Calculated properties

MgAu2Ga in P63/mmc, no. 194 (structure optimized with r2SCAN) was studied in PBEsol + Boltzmann transport with a constant mean free path (remark: not checked against measurements), where its relative resistivity change in a transverse magnetic field (orbital effect, averaged over three axes, B times mean free path of 100 T nm) equals 1.9 %, its relative resistivity change in a transverse magnetic field (orbital effect, averaged over three axes, B times mean free path of 1000 T nm) equals 42 %, its orbital Δρ/ρ (B ∥ I, three-axis average, Bℓ = 100 T nm) equals 0.71 % and its orbital Δρ/ρ (B ∥ I, three-axis average, Bℓ = 1000 T nm) equals 13 %.
Within RPBE//rev-vdW-DF2, the elementary step *Al(CH3CH(CH2)CH3)3I → *Al(CH3CH(CH2)CH3)3 + *I over the Al-terminated Al3Ta (110) facet (remark: only an estimate, as no saddle converged; the top lies below the separated reactants or products) is found to have an activation energy from the adsorbed reactant of 0.18 eV.
the reaction RhO(hfac)* → Rh(hfac)* + O* on Rh(211) (hfac: hexafluoroacetylacetonate) was studied in harmonic transition-state theory on r²SCAN+rVV10//rev-vdW-DF2 (remark: the same calculation in rev-vdW-DF2 missed its lab check on barriers; the barrier may be far too high, as the path may not begin at the reactant's lowest pose; no saddle was found on the path; the slab's lower magnetic state isn't used), where its base-10 logarithm of the forward reaction rate constant in s⁻¹ at 200 °C equals 5.6, its base-10 logarithm of the forward reaction rate constant in s⁻¹ at 300 °C equals 7.1, its base-10 logarithm of the forward reaction rate constant in s⁻¹ at 400 °C equals 8.2 and its base-10 logarithm of the per-site reverse rate constant in s⁻¹ at 300 °C and unit coverages equals 7.7.
gaseous HfF2(OH)2 (name: difluorodihydroxohafnium) was studied in CCSD(T)//ωB97X-D3(BJ) (remark: not checked against measurements), where its vertical IP equals 12.35 eV and its AIE equals 11.60 eV.
oxygen vacancy (V_O) in amorphous indium gallium oxide with In:Ga = 1:5 (N = 180 atoms, sample 5) was studied in r²SCAN (remark: a learned potential made the glass; not checked against measurements), where its minimax barrier for long-range diffusion starting at the lowest-energy site, charge state +2 equals 1.40 eV.
the reaction CH3* → CH2* + H* on Si-terminated IrSi(011) (axes b < a < c) was studied in optB88-vdW//rev-vdW-DF2 (remark: the same calculation in rev-vdW-DF2 missed its lab check), where its activation energy from the adsorbed reactant equals 1.16 eV.
Within harmonic transition-state theory on optB88-vdW//rev-vdW-DF2, the elementary step cyclo[C(CC)CHCHCHCHCH]* + O* -> cyclo[C(CC)CCHCHCHCH]* + OH* on the Mo(111) surface (remark: the same calculation in rev-vdW-DF2 missed its lab check on barriers) is found to have a log₁₀(k_1/s⁻¹), forward step, per site with θ = 1 for each adsorbed reactant, T = 200 °C of 1.3, a log₁₀(k_1/s⁻¹), forward step, per site with θ = 1 for each adsorbed reactant, T = 300 °C of 3.4, a log₁₀(k_1/s⁻¹), forward step, per site with θ = 1 for each adsorbed reactant, T = 400 °C of 4.8 and a base-10 logarithm of the per-site reverse rate constant in s⁻¹ at 300 °C and unit coverages of 5.5.
The reaction Si3H8(g) → Si2H5* + SiH3* (dissociative adsorption) at the two atoms of one dimer (bare Ge and bare Ge) on Ge(001)-(2×1) with all other surface sites capped by Cl (surface cell area 2.56 nm²) was studied in r²SCAN+rVV10 (remark: one fragment hasn't reached its own site; other bonds change too), where its zero-point energy correction to the reaction energy from the separated reactants to the product equals 0.06 eV.
Within DD-PBE0, N on O's site in amorphous In-Ga-Zn oxide (In:Ga:Zn = 3:1:2) (at an O site originally bonded to In at 2.08 Å, In at 2.16 Å, In at 2.20 Å, In at 2.28 Å, Fermi level at the conduction band minimum, against ½N2 and ½O2) (remark: a learned potential made the glass; not checked against measurements, and a related check on crystals missed; a single hole may be bound too weakly; one site in one model) is found to have a charged-state formation energy (q = 0) of 4.90 eV.
Within scalar-relativistic r²SCAN, a neutral Na atom interacting with a neutral Cs atom in vacuum (spin treatment: unrestricted, state: lowest found) is found to have an excess of α over β electrons at an interatomic distance of 1.2 Å of 0.00, an excess of α over β electrons at an interatomic distance of 1.3 Å of 0.00, an excess of α over β electrons at an interatomic distance of 1.4 Å of 0.00, an excess of α over β electrons at an interatomic distance of 1.5 Å of 0.00, an excess of α over β electrons at an interatomic distance of 1.6 Å of 0.00 and an excess of α over β electrons at an interatomic distance of 1.8 Å of 0.00.
the gas-phase protolysis Rh(CH2CHCH2)(CO)2 + HI → RhI(CO)2 + CH3CHCH2 was studied in ωB97M-V//ωB97X-D3(BJ), where its κ_Eckart (highest TS, 100 °C) equals 1, its κ_Eckart (highest TS, 200 °C) equals 1, its κ_Eckart (highest TS, 300 °C) equals 1 and its κ_Eckart (highest TS, 400 °C) equals 1.
Within HSE, N on O's site in a stack of amorphous Al2O3 between TiN(001) electrodes (8.1 Å from the electrode's outer plane at interface 1, in the amorphous Al2O3, at a site bonded to 3 Al, 8.6×10¹³ per cm²) (remark: one site in one model; includes a wider rearrangement of the stack; not checked against measurements) is found to have a formation energy at the metal gate Fermi level, chemical potentials from N2 and O2 molecules of 2.40 eV.
Within PBEsol ΔSCF on r²SCAN+rVV10 geometries, a Ru atom (in H3O4Ru; bonded to 4 O, and to 2 Si and C of the surface) of reacted RuO4 (split into ORu (on C and Si) and 3 × OH (with H from the slab, on Si)) on 4H-SiC(0001), with one H on each top Si atom (coverage 1.02 per nm²) (remark: not checked against measurements; other products may be lower; less sure for a transition metal in a compound) is found to have a Ru 3d5/2 binding energy shift relative to Ru bonded to 4 O in gas-phase RuO4 of -9.15 eV.
CH2CH2CH2C adsorbed on Ru(0001) was studied in rev-vdW-DF2, where its minimum adsorbate–surface C–Ru distance equals 2.02 Å, its minimum adsorbate–surface H–Ru distance equals 2.00 Å, its longest carbon-carbon bond length in the adsorbate equals 1.54 Å and its C-H bond length of the adsorbed species equals 1.15 Å.
Be-doped monoclinic Hf0.5Zr0.5O2 (P21/c) with Be on 3.12% of cation sites and charge-compensating vacancies on 1.56% of O sites (on a (001) polar-phase template at +2% epitaxial strain, in its own energetically favored orientation, one Zr16Hf15BeO63 quasirandom configuration) was studied in r²SCAN+rVV10 (remark: not checked against measurements), where its shortest axis of the pseudocubic unit cell equals 5.126 Å, its b_pc (a_pc ≤ b_pc ≤ c_pc) equals 5.139 Å and its longest pseudocubic lattice parameter equals 5.349 Å.
V_O near the a-HfO2/a-In3GaZn2O8 interface (5.1 Å into the amorphous HfO2 from interface 1, total charge +2, reaction: H in the O vacancy + H on a nearby anion → the vacancy + H2) was studied in HSE (remark: one path at one site in one model; not checked against measurements), where its reverse barrier equals 0.55 eV.
Within ωB97M-V with measured sublimation enthalpies and rev-vdW-DF2's formation energy of the solid, the reaction MoF6(g) + 7/2 SiH3N(CH3)2(g) → MoSi2(s) + 3/2 SiF4(g) + 7/2 CH3NCH2(g) + 7 H2(g) (remark: this method missed its lab check) is found to have a reaction enthalpy at 298 K of -5.40 eV.
Br hopping between interstitial positions in copper dialuminide in I4/mcm, no. 140 (along the [001] axis of most rapid transport, exposed to HBr and H2 at 1 bar each, treated as a dilute solid solution with no compound precipitation) was studied in r²SCAN + harmonic transition-state theory (remark: not checked against measurements; the small cell strains the interstitial, raising its energy; the small cell strains the saddle, raising its energy; the whole cell distorts at a saddle, so it may depend much on the cell's size; one saddle of the network is mostly a move of host atoms, with an assumed prefactor; one hop wasn't confirmed by a DFT saddle, so a barrier may be higher), where its log₁₀[Φ/(atoms m⁻¹ s⁻¹)] at 100 °C equals -42.3, its log₁₀[Φ/(atoms m⁻¹ s⁻¹)] at 400 °C equals -15.7 and its log₁₀[Φ/(atoms m⁻¹ s⁻¹)] at 800 °C equals -3.3.
Within transition-state theory on r²SCAN+rVV10, tetrakis(dimethylamido)molybdenum adsorbed on a full inhibitor layer of (dimethylamino)trimethylsilane (bound by SiMe3(NMe2) + H* → SiC3H9* + C2H7N; 2.7 per nm²) on amorphous Al2O3 with 7.2×10¹⁴ OH/cm² (1.11 nm² surface unit cell) (remark: not checked against measurements; one patch of a glass that a learned potential made; the slab has a lower form; with estimated vibrations) is found to have a base-10 logarithm of the rate constant for desorption of the intact molecule in s⁻¹ at 150 °C of 12.1.
defect complex of an oxygen vacancy and an added hydrogen atom near the a-Al2O3/a-InGaZnO4 heterointerface (0.7 angstroms inside the InGaZnO4 (amorphous) from interface 2) was studied in r²SCAN (remark: one site in one model; not checked against measurements), where its binding energy of H relative to a free H atom (positive if bound), charge state +1 before and after binding equals 4.28 eV.
Within rev-vdW-DF2//r²SCAN+rVV10, acetylacetone (enol) adsorbed on amorphous WO3 with 4.1 OH/nm² (model of the native oxide on W) (1.46 nm² surface unit cell) (remark: not checked against measurements; one patch of a glass that a learned potential made) is found to have a molecular adsorption energy (negative if bound) of -0.92 eV.
Within r²SCAN, an O atom (bonded to 2 In, 1 Ga and 1 Zn at 1.92 to 2.27 Å) in low-density a-InGaZnO4 (ρ = 5.53 g/cm³) (quenched structure 5, no defects) (remark: such values missed their lab check; a learned potential made the glass; the sign means little, as η is near 1) is found to have a ¹⁷O quadrupole coupling C_Q (eQV_zz/h) of -1.80 MHz and an electric field gradient asymmetry parameter of 0.93.
Within harmonic transition-state theory on r²SCAN+rVV10//rev-vdW-DF2, SiClOCH3_ads → SiOCH3_ads + Cl_ads on silicon-terminated TaSi2(10-12) (remark: the same calculation in rev-vdW-DF2 missed its lab check on barriers) is found to have a base-10 logarithm of the forward reaction rate constant in s⁻¹ at 200 °C of 8.6, a base-10 logarithm of the forward reaction rate constant in s⁻¹ at 300 °C of 9.4, a base-10 logarithm of the forward reaction rate constant in s⁻¹ at 400 °C of 10.0 and a base-10 logarithm of the per-site reverse rate constant in s⁻¹ at 300 °C and unit coverages of 4.4.
An O atom (bonded to 2 In and 1 Zn; 3.72 Å from the defect) at an O vacancy holding two H (charge 0; as two H on metals; the missing O was bonded to 3 In; nearest metals In at 1.9 Å, In at 2.2 Å, In at 2.3 Å, Zn at 2.9 Å and Zn at 3.2 Å) in a-InGaZnO (In:Ga:Zn = 4:2:3) was studied in r²SCAN (remark: such values missed their lab check; a learned potential made the glass), where its ¹⁷O quadrupole coupling C_Q (eQV_zz/h) equals 4.80 MHz and its electric field gradient asymmetry parameter equals 0.59.